First-principles data

crystal & space group & case & functional & result \\
\hline
hexagonal elemental ruthenium & P6$_3$/mmc & P adatom on the (0001) surface, unreconstructed vicinal (01$\bar{1}$9) surface with alternating A and B steps, mean terrace width 10.5 Å, P in an hcp site at the close-packed B step (triangular microfacet), bound to 1 step-edge and 2 terrace Ru atoms, one P per 8.1 Å of step length & DFT-PBEsol & vertical distance above the unrelaxed step edge 1.56 Å; lateral position relative to the bulk-terminated step edge (lower-terrace side positive) -1.52 Å; minimum P-Ru distance 2.28 Å \\
Rh & Fm-3m & adsorbed atomic N on the (111) surface, unreconstructed, with the B step (close-packed, with a triangular microfacet), on the vicinal (332) surface with terraces 12.3 Å wide, one N per 8.0 Å of step, with N at the step, bonded to 1 Rh of the step's edge & DFT-PBEsol & vertical distance above the unrelaxed step edge 1.45 Å; lateral position relative to the bulk-terminated step edge (lower-terrace side positive) 0.87 Å; minimum N-Rh distance 1.64 Å \\
cubic copper & Fm$\bar{3}$m & B adatom on the (100) surface, (9 $\bar{1}$ 1) vicinal, unreconstructed, [011] step direction, terrace width 11.4 Å, 1 B/7.6 Å of step, B at step with 2 Cu(foot) + 2 Cu(terrace) + 1 Cu(edge) neighbours & DFT-PBEsol & vertical distance above the unrelaxed step edge -1.01 Å; lateral position relative to the bulk-terminated step edge (lower-terrace side positive) 2.39 Å; minimum B-Cu distance 1.96 Å \\
cubic nickel monoaluminide & Pm$\bar{3}$m & O adatom on the (110) surface, ideal unreconstructed (5 4 $\bar{1}$) vicinal, 10.5 Å terraces, steps running along [1$\bar{1}$1], O decorating the step at a linear density of 1/9.9 Å⁻¹ and bonded to 1 Al and 1 Ni at the step edge plus 1 terrace Al & DFT-PBEsol & vertical distance above the unrelaxed step edge 1.01 Å; lateral position relative to the bulk-terminated step edge (lower-terrace side positive) -0.73 Å; minimum O-Al distance 1.80 Å \\